Relaxed structures from a DFT study of an adlayer of dmap on Al-terminated NiAl(100)

They can include metastable forms and reference structures, such as a clean host or a free molecule. Learned potentials proposed many of the starting structures, and made any amorphous part.

A slab (Al48C15H36N3Ni36O3), relaxed in rev-vdW-DF2 with the first 48 atoms held:
141
Lattice="10.3862 0 0 -3.9947 9.5872 0 0 0 30" pbc="T T F"
Al 1.997 0.4 6
Al 5.992 1.198 6
Al -0.399 1.997 6
Al 3.595 2.796 6
Al 7.59 3.595 6
Al 1.198 4.394 6
Al 5.193 5.193 6
Al -1.198 5.992 6
Al 2.796 6.791 6
Al 6.791 7.59 6
Al 0.399 8.389 6
Al 4.394 9.188 6
Ni 0 0 7.44
Ni 3.995 0.799 7.44
Ni 7.989 1.598 7.44
Ni 1.598 2.397 7.44
Ni 5.593 3.196 7.44
Ni -0.799 3.995 7.44
Ni 3.196 4.794 7.44
Ni 7.19 5.593 7.44
Ni 0.799 6.392 7.44
Ni 4.794 7.19 7.44
Ni -1.598 7.989 7.44
Ni 2.397 8.788 7.44
Al 1.997 0.4 8.881
Al 5.992 1.198 8.881
Al -0.399 1.997 8.881
Al 3.595 2.796 8.881
Al 7.59 3.595 8.881
Al 1.198 4.394 8.881
Al 5.193 5.193 8.881
Al -1.198 5.992 8.881
Al 2.796 6.791 8.881
Al 6.791 7.59 8.881
Al 0.399 8.389 8.881
Al 4.394 9.188 8.881
Ni 0 0 10.321
Ni 3.995 0.799 10.321
Ni 7.989 1.598 10.321
Ni 1.598 2.397 10.321
Ni 5.593 3.196 10.321
Ni -0.799 3.995 10.321
Ni 3.196 4.794 10.321
Ni 7.19 5.593 10.321
Ni 0.799 6.392 10.321
Ni 4.794 7.19 10.321
Ni -1.598 7.989 10.321
Ni 2.397 8.788 10.321
Al 7.594 3.546 11.747
Al 5.188 5.187 11.719
Al 2.747 6.772 11.748
Al 4.373 9.232 11.748
Al 1.996 0.393 11.807
Al 5.992 1.218 11.786
Al -0.362 1.968 11.773
Al 3.595 2.795 11.788
Al 1.216 4.404 11.793
Al -1.15 5.989 11.753
Al 6.809 7.613 11.771
Al 0.355 8.409 11.776
Ni 7.264 5.542 13.085
Ni 4.719 7.241 13.075
Ni -0.79 3.926 13.175
Ni 2.326 8.767 13.165
Ni 1.665 2.423 13.337
Ni 5.572 3.231 13.297
Ni 3.234 4.781 13.308
Ni -1.569 7.893 13.341
Ni 6.293 9.572 13.337
Ni 3.998 0.879 13.36
Ni 8.116 1.609 13.386
Ni 0.758 6.506 13.396
Al 5.277 5.322 14.438
Al 1.961 0.339 14.552
Al 6.067 1.222 14.565
Al 7.575 3.633 14.592
Al 1.186 4.46 14.584
Al -1.265 5.839 14.611
Al 2.836 6.778 14.586
Al 6.751 7.529 14.567
Al 4.267 9.066 14.597
Al -0.307 2.022 14.708
Al 0.4 8.487 14.721
Al 3.633 2.861 14.798
O 3.533 7.839 16.02
O 8.275 4.695 16.052
O 3.702 2.83 16.578
H 5.26 5.263 16.79
N -0.461 1.972 16.909
H -3.947 9.499 16.937
H 8.685 0.282 16.969
H -0.735 6.667 17.039
H -1.629 8.209 16.996
N 0.488 8.37 16.951
H 7.873 2.411 17.111
H 1.56 6.557 17.086
H 3.56 0.658 17.234
H 5.309 0.739 17.177
H 1.605 1.667 17.163
H 1.129 3.362 17.184
H -0.416 4.599 17.201
C 9.667 0.586 17.346
C -1.48 4.299 17.282
C 3.011 8.132 17.323
H 5.948 3.724 17.373
C -0.745 7.699 17.407
H 2.966 9.232 17.421
C 4.469 0.135 17.547
C 0.828 2.358 17.512
C 8.834 2.794 17.506
H 3.017 4.555 17.487
C 1.612 7.574 17.521
C 3.822 3.788 17.59
C 5.175 4.482 17.571
H 4.984 7.714 18.126
H 7.855 5.976 18.198
C 3.932 7.57 18.407
H 9.66 0.536 18.452
H 5.369 4.974 18.534
C 8.275 5.006 18.492
H -0.783 7.691 18.512
H 0.742 2.317 18.613
H 8.851 2.598 18.597
H 3.77 6.493 18.551
H 1.426 7.486 18.611
H 4.506 0.059 18.652
H 7.459 4.413 18.924
H 2.882 2.349 18.97
C 3.686 3.113 18.976
H 4.629 2.573 19.17
H 1.741 4.878 19.189
H -1.353 5.163 19.276
H 3.744 8.072 19.37
N 3.494 4.088 20.051
C 2.112 4.527 20.162
H 1.434 3.713 20.515
H 2.041 5.361 20.878
H 5.046 3.344 21.253
C 3.979 3.599 21.33
H 3.43 2.693 21.682
H 3.864 4.38 22.096

A slab (Al48C15H36N3Ni36O3), relaxed in rev-vdW-DF2 with the first 48 atoms held:
141
Lattice="10.3862 0 0 -3.9947 9.5872 0 0 0 30" pbc="T T F"
Al 1.997 0.4 6
Al 5.992 1.198 6
Al -0.399 1.997 6
Al 3.595 2.796 6
Al 7.59 3.595 6
Al 1.198 4.394 6
Al 5.193 5.193 6
Al -1.198 5.992 6
Al 2.796 6.791 6
Al 6.791 7.59 6
Al 0.399 8.389 6
Al 4.394 9.188 6
Ni 0 0 7.44
Ni 3.995 0.799 7.44
Ni 7.989 1.598 7.44
Ni 1.598 2.397 7.44
Ni 5.593 3.196 7.44
Ni -0.799 3.995 7.44
Ni 3.196 4.794 7.44
Ni 7.19 5.593 7.44
Ni 0.799 6.392 7.44
Ni 4.794 7.19 7.44
Ni -1.598 7.989 7.44
Ni 2.397 8.788 7.44
Al 1.997 0.4 8.881
Al 5.992 1.198 8.881
Al -0.399 1.997 8.881
Al 3.595 2.796 8.881
Al 7.59 3.595 8.881
Al 1.198 4.394 8.881
Al 5.193 5.193 8.881
Al -1.198 5.992 8.881
Al 2.796 6.791 8.881
Al 6.791 7.59 8.881
Al 0.399 8.389 8.881
Al 4.394 9.188 8.881
Ni 0 0 10.321
Ni 3.995 0.799 10.321
Ni 7.989 1.598 10.321
Ni 1.598 2.397 10.321
Ni 5.593 3.196 10.321
Ni -0.799 3.995 10.321
Ni 3.196 4.794 10.321
Ni 7.19 5.593 10.321
Ni 0.799 6.392 10.321
Ni 4.794 7.19 10.321
Ni -1.598 7.989 10.321
Ni 2.397 8.788 10.321
Al 7.594 3.546 11.747
Al 5.188 5.187 11.719
Al 2.747 6.772 11.748
Al 4.373 9.233 11.749
Al 1.996 0.393 11.808
Al 5.992 1.219 11.787
Al -0.362 1.968 11.774
Al 3.595 2.795 11.788
Al 1.217 4.404 11.793
Al -1.15 5.99 11.753
Al 6.809 7.614 11.771
Al 0.355 8.41 11.776
Ni 7.264 5.542 13.085
Ni 4.719 7.242 13.074
Ni -0.79 3.927 13.175
Ni 2.326 8.767 13.165
Ni 1.665 2.424 13.338
Ni 5.573 3.231 13.297
Ni 3.235 4.781 13.308
Ni -1.569 7.894 13.341
Ni 6.294 9.572 13.338
Ni 3.998 0.879 13.36
Ni 8.116 1.609 13.387
Ni 0.758 6.507 13.397
Al 5.277 5.323 14.438
Al 1.961 0.34 14.554
Al 6.067 1.222 14.565
Al 7.575 3.634 14.592
Al 1.187 4.46 14.584
Al -1.265 5.84 14.611
Al 2.837 6.778 14.586
Al 6.751 7.529 14.568
Al 4.268 9.066 14.597
Al -0.306 2.022 14.709
Al 0.401 8.487 14.722
Al 3.634 2.862 14.797
O 3.535 7.841 16.02
O 8.275 4.696 16.052
O 3.703 2.833 16.578
H 5.264 5.264 16.791
N -0.459 1.976 16.912
H -3.941 9.504 16.943
H 8.69 0.283 16.972
H -0.726 6.662 17.041
H -1.625 8.202 16.999
N 0.491 8.368 16.954
H 7.874 2.413 17.11
H 1.567 6.557 17.09
H 3.559 0.654 17.237
H 5.308 0.739 17.18
H 1.607 1.673 17.168
H 1.129 3.368 17.186
H -0.417 4.601 17.202
C -1.481 4.301 17.282
C 3.016 8.135 17.323
C 9.671 0.59 17.35
H 5.948 3.725 17.375
C -0.739 7.694 17.409
H 2.969 9.235 17.42
C 4.469 0.133 17.549
C 0.829 2.364 17.515
C 8.834 2.796 17.506
H 3.019 4.56 17.485
C 1.618 7.576 17.523
C 3.823 3.791 17.59
C 5.176 4.484 17.571
H 4.99 7.719 18.124
H 7.855 5.979 18.198
C 3.938 7.575 18.406
H 9.662 0.541 18.456
H 5.37 4.976 18.535
C 8.274 5.008 18.492
H -0.777 7.685 18.515
H 0.742 2.326 18.617
H 8.849 2.6 18.597
H 3.777 6.499 18.553
H 1.433 7.488 18.613
H 4.506 0.057 18.654
H 7.459 4.415 18.924
H 2.879 2.357 18.971
C 3.685 3.118 18.975
H 4.626 2.574 19.168
H 1.743 4.885 19.193
H -1.354 5.164 19.276
H 3.752 8.08 19.369
N 3.498 4.095 20.05
C 2.118 4.536 20.166
H 1.44 3.725 20.525
H 2.051 5.372 20.879
H 5.053 3.348 21.247
C 3.987 3.608 21.328
H 3.436 2.705 21.686
H 3.88 4.392 22.093

A slab (Al48C15H36N3Ni36O3), relaxed in rev-vdW-DF2 with the first 48 atoms held:
141
Lattice="10.3862 0 0 -3.9947 9.5872 0 0 0 30" pbc="T T F"
Al 1.997 0.4 6
Al 5.992 1.198 6
Al -0.399 1.997 6
Al 3.595 2.796 6
Al 7.59 3.595 6
Al 1.198 4.394 6
Al 5.193 5.193 6
Al -1.198 5.992 6
Al 2.796 6.791 6
Al 6.791 7.59 6
Al 0.399 8.389 6
Al 4.394 9.188 6
Ni 0 0 7.44
Ni 3.995 0.799 7.44
Ni 7.989 1.598 7.44
Ni 1.598 2.397 7.44
Ni 5.593 3.196 7.44
Ni -0.799 3.995 7.44
Ni 3.196 4.794 7.44
Ni 7.19 5.593 7.44
Ni 0.799 6.392 7.44
Ni 4.794 7.19 7.44
Ni -1.598 7.989 7.44
Ni 2.397 8.788 7.44
Al 1.997 0.4 8.881
Al 5.992 1.198 8.881
Al -0.399 1.997 8.881
Al 3.595 2.796 8.881
Al 7.59 3.595 8.881
Al 1.198 4.394 8.881
Al 5.193 5.193 8.881
Al -1.198 5.992 8.881
Al 2.796 6.791 8.881
Al 6.791 7.59 8.881
Al 0.399 8.389 8.881
Al 4.394 9.188 8.881
Ni 0 0 10.321
Ni 3.995 0.799 10.321
Ni 7.989 1.598 10.321
Ni 1.598 2.397 10.321
Ni 5.593 3.196 10.321
Ni -0.799 3.995 10.321
Ni 3.196 4.794 10.321
Ni 7.19 5.593 10.321
Ni 0.799 6.392 10.321
Ni 4.794 7.19 10.321
Ni -1.598 7.989 10.321
Ni 2.397 8.788 10.321
Al 7.586 3.548 11.744
Al 5.192 5.193 11.733
Al 2.745 6.778 11.748
Al 4.379 9.225 11.744
Al 1.998 0.387 11.787
Al 5.991 1.226 11.781
Al -0.363 1.959 11.768
Al 3.593 2.804 11.783
Al 1.216 4.405 11.785
Al -1.151 5.989 11.757
Al 6.814 7.607 11.786
Al 0.35 8.407 11.787
Ni 7.266 5.535 13.101
Ni 4.724 7.235 13.065
Ni -0.802 3.92 13.151
Ni 2.332 8.787 13.162
Ni 1.659 2.41 13.327
Ni 5.552 3.262 13.298
Ni 3.231 4.798 13.3
Ni 4.007 0.908 13.35
Ni 8.111 1.58 13.362
Ni 0.768 6.509 13.414
Ni -1.579 7.842 13.385
Ni 6.306 9.557 13.364
Al 1.986 0.325 14.486
Al 5.269 5.334 14.506
Al 6.06 1.244 14.551
Al 7.567 3.604 14.573
Al 1.187 4.442 14.559
Al -1.242 5.792 14.644
Al 2.844 6.787 14.586
Al 6.738 7.511 14.622
Al 4.284 9.057 14.595
Al -0.318 2.024 14.686
Al 0.412 8.502 14.714
Al 3.614 2.881 14.794
O 3.516 7.88 16.006
O 8.277 4.575 16.056
O 3.489 2.898 16.582
H 7.922 1.37 16.916
N -0.428 1.977 16.895
H 9.138 0.067 17.045
H 0.916 0.362 16.987
H 1.699 1.982 17.05
H 5.785 4.228 16.962
H -0.723 6.703 17.045
H -1.61 8.24 16.965
N 0.508 8.403 16.952
H 5.339 0.77 17.148
H 0.217 3.972 17.129
H 1.563 6.579 17.115
H 3.591 0.707 17.22
H 3.423 4.886 17.152
C 3.027 8.152 17.326
C 8.884 1.086 17.365
C 0.84 1.385 17.387
C 8.46 4.004 17.36
C -0.732 7.742 17.398
H 2.978 9.245 17.439
C 4.496 0.177 17.532
C -0.578 3.316 17.533
H 7.658 3.258 17.475
C 3.744 3.893 17.545
C 1.627 7.602 17.535
C 5.222 3.976 17.874
H 5.022 7.745 18.07
H 7.545 5.789 18.188
H 5.581 3.003 18.255
C 3.979 7.585 18.381
H 8.82 1.107 18.471
H 0.824 1.336 18.493
H 1.844 3.637 18.501
C 8.281 5.029 18.485
H 3.828 6.507 18.532
H -0.791 7.752 18.503
H 4.54 0.118 18.638
H -0.405 3.177 18.62
H 5.42 4.757 18.622
H 1.444 7.534 18.626
H -1.161 5.524 18.744
C 2.898 3.596 18.798
H 3.096 2.551 19.123
H 7.915 4.522 19.392
H 3.814 8.082 19.351
H 1.201 5.42 19.709
N 3.098 4.538 19.906
H 4.942 3.714 20.507
C 1.842 4.981 20.488
C 3.983 4.024 20.939
H 1.273 4.155 20.978
H 2.035 5.754 21.249
H 3.545 3.144 21.468
H 4.18 4.807 21.687

A slab (Al48C15H36N3Ni36O3), relaxed in rev-vdW-DF2 with the first 48 atoms held:
141
Lattice="10.3862 0 0 -3.9947 9.5872 0 0 0 30" pbc="T T F"
Al 1.997 0.4 6
Al 5.992 1.198 6
Al -0.399 1.997 6
Al 3.595 2.796 6
Al 7.59 3.595 6
Al 1.198 4.394 6
Al 5.193 5.193 6
Al -1.198 5.992 6
Al 2.796 6.791 6
Al 6.791 7.59 6
Al 0.399 8.389 6
Al 4.394 9.188 6
Ni 0 0 7.44
Ni 3.995 0.799 7.44
Ni 7.989 1.598 7.44
Ni 1.598 2.397 7.44
Ni 5.593 3.196 7.44
Ni -0.799 3.995 7.44
Ni 3.196 4.794 7.44
Ni 7.19 5.593 7.44
Ni 0.799 6.392 7.44
Ni 4.794 7.19 7.44
Ni -1.598 7.989 7.44
Ni 2.397 8.788 7.44
Al 1.997 0.4 8.881
Al 5.992 1.198 8.881
Al -0.399 1.997 8.881
Al 3.595 2.796 8.881
Al 7.59 3.595 8.881
Al 1.198 4.394 8.881
Al 5.193 5.193 8.881
Al -1.198 5.992 8.881
Al 2.796 6.791 8.881
Al 6.791 7.59 8.881
Al 0.399 8.389 8.881
Al 4.394 9.188 8.881
Ni 0 0 10.321
Ni 3.995 0.799 10.321
Ni 7.989 1.598 10.321
Ni 1.598 2.397 10.321
Ni 5.593 3.196 10.321
Ni -0.799 3.995 10.321
Ni 3.196 4.794 10.321
Ni 7.19 5.593 10.321
Ni 0.799 6.392 10.321
Ni 4.794 7.19 10.321
Ni -1.598 7.989 10.321
Ni 2.397 8.788 10.321
Al -0.351 1.996 11.741
Al 7.573 3.582 11.728
Al 5.182 5.187 11.723
Al 4.362 9.214 11.741
Al 2.025 0.385 11.792
Al 5.997 1.182 11.806
Al 3.608 2.776 11.794
Al 1.214 4.403 11.774
Al -1.161 6.003 11.754
Al 2.738 6.779 11.775
Al 6.796 7.612 11.766
Al 0.37 8.402 11.807
Ni -0.822 3.969 13.148
Ni 7.246 5.573 13.118
Ni 4.704 7.215 13.133
Ni 10.354 0.039 13.233
Ni 8.119 1.707 13.258
Ni 1.675 2.388 13.307
Ni 5.579 3.195 13.305
Ni 3.219 4.771 13.291
Ni 4.048 0.841 13.418
Ni 0.739 6.459 13.415
Ni -1.596 7.893 13.355
Ni 2.273 8.692 13.351
Al 5.266 5.279 14.441
Al 4.345 9.195 14.445
Al 1.969 0.35 14.538
Al 1.156 4.391 14.527
Al 6.13 1.21 14.585
Al 7.575 3.649 14.596
Al 6.705 7.575 14.563
Al -0.335 2.02 14.674
Al -1.267 5.856 14.65
Al 2.825 6.72 14.678
Al 3.622 2.859 14.802
Al 0.337 8.428 14.813
O 8.289 4.701 16.059
O 3.086 6.639 16.429
O 3.644 2.833 16.578
H 5.127 5.275 16.811
N -0.54 1.911 16.898
H 6.246 9.408 16.93
H 8.511 0.266 16.988
H 2.857 8.605 16.968
H 1.523 1.527 17.13
H 7.819 2.443 17.127
H -1.371 7.183 17.077
N 0.335 8.434 17.062
H -1.725 8.916 17.104
H 3.981 0.939 17.199
H 1.105 3.235 17.18
H -0.401 4.574 17.208
H 5.683 0.478 17.311
C 9.517 0.536 17.346
C -1.468 4.288 17.288
H 5.896 3.765 17.406
H 0.9 6.424 17.386
C 2.71 7.584 17.387
C 0.771 2.238 17.495
C 8.802 2.784 17.506
C -1.047 8.144 17.493
C 4.664 0.183 17.602
C 3.763 3.766 17.628
H 2.952 4.52 17.556
C 5.095 4.496 17.594
C 1.218 7.426 17.72
H -2.491 5.977 18.22
H 4.645 7.537 18.345
H 9.53 0.491 18.452
H 5.273 5.012 18.549
C 8.294 4.997 18.5
H 0.698 2.184 18.596
H 8.824 2.587 18.596
C 3.585 7.462 18.634
H -1.101 8.115 18.598
H 4.595 0.156 18.707
H 1.039 7.507 18.812
H 7.461 4.415 18.917
H 2.891 2.245 18.959
C 3.662 3.043 18.99
H 3.445 6.492 19.134
H 4.626 2.539 19.177
H 1.642 4.718 19.249
H -1.337 5.129 19.292
H 3.355 8.267 19.352
N 3.422 3.976 20.093
C 2.022 4.345 20.211
H 1.382 3.486 20.526
H 1.907 5.145 20.958
H 5.003 3.266 21.278
C 3.926 3.47 21.358
H 3.417 2.529 21.68
H 3.773 4.221 22.148

A slab (Al48C20H48N4Ni36O4), relaxed in rev-vdW-DF2 with the first 48 atoms held:
160
Lattice="10.3862 0 0 -3.9947 9.5872 0 0 0 30" pbc="T T F"
Al 1.997 0.4 6
Al 5.992 1.198 6
Al -0.399 1.997 6
Al 3.595 2.796 6
Al 7.59 3.595 6
Al 1.198 4.394 6
Al 5.193 5.193 6
Al -1.198 5.992 6
Al 2.796 6.791 6
Al 6.791 7.59 6
Al 0.399 8.389 6
Al 4.394 9.188 6
Ni 0 0 7.44
Ni 3.995 0.799 7.44
Ni 7.989 1.598 7.44
Ni 1.598 2.397 7.44
Ni 5.593 3.196 7.44
Ni -0.799 3.995 7.44
Ni 3.196 4.794 7.44
Ni 7.19 5.593 7.44
Ni 0.799 6.392 7.44
Ni 4.794 7.19 7.44
Ni -1.598 7.989 7.44
Ni 2.397 8.788 7.44
Al 1.997 0.4 8.881
Al 5.992 1.198 8.881
Al -0.399 1.997 8.881
Al 3.595 2.796 8.881
Al 7.59 3.595 8.881
Al 1.198 4.394 8.881
Al 5.193 5.193 8.881
Al -1.198 5.992 8.881
Al 2.796 6.791 8.881
Al 6.791 7.59 8.881
Al 0.399 8.389 8.881
Al 4.394 9.188 8.881
Ni 0 0 10.321
Ni 3.995 0.799 10.321
Ni 7.989 1.598 10.321
Ni 1.598 2.397 10.321
Ni 5.593 3.196 10.321
Ni -0.799 3.995 10.321
Ni 3.196 4.794 10.321
Ni 7.19 5.593 10.321
Ni 0.799 6.392 10.321
Ni 4.794 7.19 10.321
Ni -1.598 7.989 10.321
Ni 2.397 8.788 10.321
Al -0.399 2.03 11.747
Al 3.588 2.805 11.749
Al 5.213 5.197 11.725
Al 4.405 9.187 11.739
Al 2.048 0.36 11.762
Al 5.98 1.159 11.754
Al 7.618 3.626 11.769
Al 1.154 4.397 11.782
Al -1.198 6.007 11.834
Al 2.737 6.826 11.767
Al 6.817 7.552 11.783
Al 0.39 8.373 11.814
Ni 0.065 -0.001 13.122
Ni 5.633 3.155 13.113
Ni 3.158 4.888 13.144
Ni 7.963 1.594 13.164
Ni 1.629 2.316 13.191
Ni 4.737 7.194 13.163
Ni 3.996 0.858 13.329
Ni -0.877 4.073 13.409
Ni 0.749 6.344 13.431
Ni 2.493 8.806 13.374
Ni 7.277 5.556 13.461
Ni -1.629 7.921 13.481
Al 5.168 5.152 14.439
Al -0.411 1.995 14.488
Al 3.6 2.909 14.542
Al 0.446 8.423 14.539
Al 6.02 1.232 14.638
Al 1.243 4.287 14.556
Al 6.669 7.58 14.605
Al 4.535 9.215 14.598
Al 1.983 0.409 14.672
Al 7.52 3.47 14.673
Al 2.825 6.776 14.712
Al -1.204 5.98 14.991
O 5.665 8.43 15.97
O 6.767 2.309 16.051
O 3.228 6.694 16.438
O -1.563 5.975 16.748
N 1.961 0.401 16.866
H 4.03 0.813 16.891
H 4.996 4.287 16.983
H -0.403 8.671 17.037
H 0.565 1.985 17.073
H 2.271 2.475 17.134
H -2.456 7.936 17.103
H 6.723 4.667 17.237
H 1.387 6.169 17.181
H 1.743 8.637 17.219
C 3.326 0.106 17.342
H 0.661 4.357 17.344
C 6.036 8.92 17.271
H 9.616 0.354 17.368
C 1.557 1.698 17.447
H 5.293 1.98 17.448
C 6.228 2.559 17.373
H -0.925 3.605 17.516
C 2.34 6.604 17.532
C -2.854 8.902 17.467
C 5.893 4.021 17.566
C -0.245 4.34 17.97
C -0.935 5.69 17.994
H 2.879 4.618 18.095
H 4.401 7.833 18.084
C 2.001 7.995 18.075
H 7.348 0.908 18.175
H 8.213 2.458 18.175
H -0.19 6.476 18.211
H 5.95 7.034 18.314
C 5.442 8.009 18.328
H 3.366 0.169 18.446
C 7.237 1.997 18.38
C 2.96 5.62 18.549
H 1.534 1.62 18.551
H 5.685 4.223 18.627
H 4.042 5.83 18.625
H 2.835 8.477 18.593
H -2.66 8.939 18.557
H 1.15 7.965 18.772
H 0.021 4.029 18.991
H 7.699 4.901 18.97
H -2.563 6.674 19.025
C -1.987 5.729 19.117
H 5.535 8.444 19.337
H 4.83 1.984 19.612
N 6.915 2.258 19.78
H 1.959 3.511 19.792
N 2.344 5.579 19.882
H 5.712 0.51 20.128
C 5.679 1.62 20.21
H 0.252 6.787 20.288
H 8.928 2.439 20.354
H 2.877 7.554 20.438
C 2.418 4.246 20.466
N -1.465 5.591 20.478
H 8.259 0.781 20.569
C 8.029 1.871 20.635
H 3.467 3.926 20.667
C 2.963 6.525 20.805
H -1.232 7.697 20.793
C -0.666 6.736 20.886
H 4.045 6.306 20.963
H 7.211 4.53 21.082
H 5.481 1.879 21.261
H 1.868 4.228 21.42
C 7.809 5.397 21.4
H 7.135 6.287 21.441
H 7.79 2.103 21.683
H 2.457 6.47 21.781
H -0.373 6.621 21.941
H 8.192 5.217 22.416

A slab (Al48C20H48N4Ni36O4), relaxed in rev-vdW-DF2 with the first 48 atoms held:
160
Lattice="10.3862 0 0 -3.9947 9.5872 0 0 0 30" pbc="T T F"
Al 1.997 0.4 6
Al 5.992 1.198 6
Al -0.399 1.997 6
Al 3.595 2.796 6
Al 7.59 3.595 6
Al 1.198 4.394 6
Al 5.193 5.193 6
Al -1.198 5.992 6
Al 2.796 6.791 6
Al 6.791 7.59 6
Al 0.399 8.389 6
Al 4.394 9.188 6
Ni 0 0 7.44
Ni 3.995 0.799 7.44
Ni 7.989 1.598 7.44
Ni 1.598 2.397 7.44
Ni 5.593 3.196 7.44
Ni -0.799 3.995 7.44
Ni 3.196 4.794 7.44
Ni 7.19 5.593 7.44
Ni 0.799 6.392 7.44
Ni 4.794 7.19 7.44
Ni -1.598 7.989 7.44
Ni 2.397 8.788 7.44
Al 1.997 0.4 8.881
Al 5.992 1.198 8.881
Al -0.399 1.997 8.881
Al 3.595 2.796 8.881
Al 7.59 3.595 8.881
Al 1.198 4.394 8.881
Al 5.193 5.193 8.881
Al -1.198 5.992 8.881
Al 2.796 6.791 8.881
Al 6.791 7.59 8.881
Al 0.399 8.389 8.881
Al 4.394 9.188 8.881
Ni 0 0 10.321
Ni 3.995 0.799 10.321
Ni 7.989 1.598 10.321
Ni 1.598 2.397 10.321
Ni 5.593 3.196 10.321
Ni -0.799 3.995 10.321
Ni 3.196 4.794 10.321
Ni 7.19 5.593 10.321
Ni 0.799 6.392 10.321
Ni 4.794 7.19 10.321
Ni -1.598 7.989 10.321
Ni 2.397 8.788 10.321
Al 2.015 0.37 11.746
Al 3.653 2.782 11.743
Al 5.211 5.164 11.746
Al 6.849 7.576 11.743
Al 6.008 1.217 11.822
Al -0.437 2.003 11.757
Al 7.572 3.567 11.824
Al 1.16 4.445 11.75
Al -1.183 6.01 11.822
Al 2.759 6.797 11.757
Al 0.381 8.361 11.824
Al 4.356 9.239 11.75
Ni 1.637 2.46 13.059
Ni 3.166 4.747 13.096
Ni 4.832 7.254 13.059
Ni 6.362 9.541 13.096
Ni 4.009 0.796 13.256
Ni -0.81 3.996 13.262
Ni 7.205 5.589 13.256
Ni 2.386 8.79 13.262
Ni 7.933 1.598 13.527
Ni 5.597 3.143 13.517
Ni 0.742 6.392 13.527
Ni -1.594 7.937 13.517
Al 1.929 0.48 14.481
Al -0.3 1.956 14.515
Al 5.125 5.274 14.481
Al 2.895 6.749 14.515
Al 3.496 2.82 14.629
Al 1.253 4.315 14.64
Al 6.692 7.614 14.629
Al 4.449 9.109 14.64
Al 7.602 3.656 14.738
Al 0.411 8.45 14.738
Al 5.92 1.103 14.783
Al -1.27 5.897 14.783
O 2.395 3.574 16.028
O 5.59 8.368 16.028
O 8.277 4.762 16.163
O 1.086 9.556 16.163
H 1.254 0.375 17.106
H 9.085 2.354 17.052
H 4.45 5.168 17.106
H 1.896 7.148 17.052
H 4.69 3.424 17.337
H -2.5 8.218 17.337
C 2.616 4.046 17.377
C 5.812 8.84 17.377
H 9.261 0.211 17.463
C -1.61 4.449 17.486
H -0.524 4.68 17.504
H 2.071 5.005 17.463
C 1.586 9.243 17.486
H 2.671 9.474 17.504
C 4.088 4.288 17.661
C -3.103 9.081 17.661
H 7.493 2.727 17.77
C 8.567 2.982 17.796
H 0.303 7.52 17.77
C 1.377 7.776 17.796
H 4.921 1.6 18.04
H -2.269 6.394 18.04
H 2.436 2.037 18.098
H 0.908 2.943 18.089
H 5.632 6.83 18.098
H 4.104 7.737 18.088
C 1.993 3.019 18.328
C 5.189 7.813 18.328
H 3.805 0.317 18.536
C 4.882 0.594 18.479
H 7 5.111 18.535
C 8.078 5.388 18.479
H 4.248 4.437 18.738
H -2.943 9.23 18.738
H 8.967 2.731 18.788
H 1.777 7.525 18.788
H 9.486 0.611 19.626
H 6.112 2.645 19.609
H 2.296 5.405 19.626
H -1.077 7.438 19.609
N 2.224 3.297 19.746
N 5.419 8.091 19.746
N 5.512 0.64 19.8
N -1.678 5.434 19.8
H 0.657 4.762 19.967
H 3.852 9.556 19.967
C 1.743 4.616 20.155
C 4.939 9.41 20.155
H 1.975 1.273 20.257
C 5.594 1.998 20.33
H 5.171 6.067 20.257
C -1.596 6.792 20.33
H 8.12 3.506 20.434
H 0.93 8.299 20.434
H 0.502 2.262 20.497
H 4.598 2.448 20.535
H 3.698 7.056 20.497
H -2.592 7.242 20.535
C 1.614 2.265 20.568
C 4.81 7.059 20.567
C 8.112 4.545 20.783
C 0.922 9.338 20.783
H 3.863 0.021 21.025
H 7.058 4.816 21.025
H 1.934 4.745 21.233
H 5.13 9.539 21.232
H 6.179 1.989 21.263
H -1.011 6.783 21.263
H 1.886 2.418 21.624
H 5.082 7.212 21.624
H -1.691 4.59 21.716
H 1.505 9.383 21.716
